Calculated properties

ordered SiSe0.25S0.75 (P1, triclinic) was studied in HSE06 (remark: doubtful: it includes the strain energy of another functional's geometry), where its formation enthalpy equals -0.43 eV per atom.
Within PBEsol, Sc2CoSiGe (C2/m, monoclinic) is found to have a formation enthalpy of -0.91 eV per atom.
ordered Hf0.75Zr0.25Si2 (Cm, monoclinic) was studied in PET-OMAD-S (machine-learned potential), where its formation enthalpy equals -0.69 eV per atom.
Sc8RuPtPd4Zn2 (C2/m, monoclinic) was studied in vdW-DF-cx (remark: doubtful: it includes the strain energy of another functional's geometry), where its formation enthalpy equals -0.82 eV per atom.
Within HSE06, HgZn2Se2Te (P3m1, trigonal) is found to have a formation enthalpy of -0.60 eV per atom.
Within HSE06, RbLiSnBr6 (P312, trigonal) is found to have a formation enthalpy of -1.27 eV per atom.
Within PET-MAD-S 1.6+D3(BJ) (machine-learned potential), ordered NbAs0.5P0.5 (C2, monoclinic) is found to have a formation enthalpy of -0.98 eV per atom.
AcZnPO (P4/nmm, tetragonal) was studied in HSE06, where its formation enthalpy equals -1.98 eV per atom.
V5Sb4 (I4/m, tetragonal) was studied in r2SCAN+D3(BJ)+SOC (remark: doubtful: it includes the strain energy of another functional's geometry), where its formation enthalpy equals -0.17 eV per atom.
MoNiAs (P-62m, hexagonal) was studied in r2SCAN+rVV10 (remark: doubtful: it includes the strain energy of another functional's geometry), where its formation enthalpy equals -0.23 eV per atom.
Within HSE06+D3(BJ), a two-dimensional structure of HfSnSSe3 (Pm, monoclinic) (1L) (remark: doubtful: it includes the strain energy of another functional's geometry) is found to have a formation enthalpy of -0.86 eV per atom.
CoAgCu2 (R3m, rhombohedral) was studied in PET-OMat-S (machine-learned potential), where its formation enthalpy equals 0.22 eV per atom.
Within rev-vdW-DF2, VSe2 (C2/m, monoclinic) is found to have a formation enthalpy of -0.72 eV per atom.
TaIrRh (P6_3/mmc, hexagonal) was studied in r2SCAN, where its formation enthalpy equals -0.59 eV per atom.
Ti3MoRh (Cmcm, orthorhombic) was studied in PET-MAD-S 1.6 (machine-learned potential), where its formation enthalpy equals -0.50 eV per atom.
Co4Pd2Ni (R3m, rhombohedral) was studied in r2SCAN, where its formation enthalpy equals 0.07 eV per atom.